1. ordered HfS0.5Se1.5 in C2/m, isolated sheet, 1-layer: PBE+D3(BJ) cleavage energy E_cl 0.41 J/m^2